Simulation summary

the reaction cyclo[C(O)CHCH2CHCHCHCHCH]* → cyclo[C(O)CCH2CHCHCHCHCH]* + H* on Rh(100) by r2SCAN+rVV10//rev-vdW-DF2 (remark: the same calculation in rev-vdW-DF2 missed its lab check) => reaction barrier measured from the adsorbed reactant 1.03 eV